Computed values

With r²SCAN, we obtain for the As_{Te} defect in Ti2Te3 (R-3) (1 out of 18) an energy of substitution of 0.15 eV.
With HSE06, we obtain for the W_{Mo} defect in Al6Cu2Mo (P-3m1) (1 out of 4) (remark: doubtful: it includes the strain energy of another functional's geometry) an energy of substitution of 0.76 eV.
With r²SCAN, we obtain for the Zn_{Li} defect (site 1 of 2) in BeLi2SiTe4 (I-4) (1 out of 8) an energy of substitution of 2.34 eV.
Calculations on Ag substituting for Ca in CaSO4 (I41/a) (1 in 8) with PBEsol yield an energy of substitution of 8.42 eV.
With SevenNet-l3i5 (machine-learned potential), we obtain for the Si_{Ga} defect (8-fold site) in Ga3Ni4Mg (R-3m) (1 out of 12) an energy of substitution of -0.31 eV.
With SG4, we obtain for In substituting for Hg (site 3 of 4) in Hg4Zn3Se2Te5 (Cm) (1 in 12) (remark: doubtful: it includes the strain energy of another functional's geometry) an energy of substitution of 0.02 eV.
With PBEsol, we obtain for the Zn_{Al} defect (site 1 of 3) in Al3Ga3P5Sb (P3m1) (1 out of 9) an energy of substitution of 0.21 eV.
Calculations on the Se_{Br} defect in CuAs7PS7Br (P21/c) (1 out of 4) with rVV10 yield an energy of substitution of 1.85 eV.